Calculated properties

- RbPtO6I (space group P312), +0.8% biaxial strain in the (11-20) plane: SCAN calculated lowest direct band-gap energy E_dir 2.567 eV
- BaRbAs (space group F4̄3m, no. 216), at the lattice parameters of RbBaP: SCAN0 calculated lowest direct band-gap energy E_dir 2.534 eV
- Cd₄SnSe₅ (space group I4̄, no. 82), under biaxial strain of +2% in the (001) plane: B3LYP calculated lowest direct band-gap energy E_dir 2.480 eV
- GaLiTe₂ (space group P3m1, no. 156), at the lattice parameters of LiAlTe₂: hybrid DFT (HSE06) calculated lowest direct band-gap energy E_dir 0.996 eV; vs experiment: unstrained GaLiTe2 (chalcopyrite, I-42d): band gap 2.31 eV